First-principles data

Compound	Functional	Remark	Result
Ga in place of one Ni atom in the top plane of the ferromagnetic Ni(111) surface	r2SCAN+rVV10 on rescaled rev-vdW-DF2 geometries	the same calculation in rev-vdW-DF2 missed its lab check on pure metals	energy to replace one nickel atom with gallium, referred to gaseous GaH₃ less 3/2 H₂ and to ferromagnetic solid nickel -3.04 eV; segregation energy relative to the equivalent site 4.0 Å below the surface (negative if this site is favored) -0.53 eV
Si substituting for one Co atom at a depth of 3.8 Å in Si-terminated CoSi₂(111)	rev-vdW-DF2	this method missed its lab check on pure metals; the thin clean slab is slightly more stable with its upper planes slid	formation energy of substitutional Si on the Co site, referenced to solid Si and ferromagnetic solid Co 1.89 eV
In substituting for one Al atom at a depth of 4.7 Å in Al-terminated θ-CuAl₂(001)	r2SCAN+rVV10 on rescaled rev-vdW-DF2 geometries	the same calculation in rev-vdW-DF2 missed its lab check on pure metals	E_subst for In replacing Al, with μ(In) = E(InH₃, gas) − (3/2)E(H₂, gas) and μ(Al) = E(solid Al) per atom -1.34 eV
stepped Ir(211) with one Ir atom at a depth of 2.2 Å replaced by Hf	rev-vdW-DF2	this method missed its lab check on pure metals	formation energy of substitutional Hf on the Ir site (referenced to the elemental solids) -2.84 eV; segregation energy relative to the equivalent site 4.6 Å below the surface (negative if this site is favored) -0.57 eV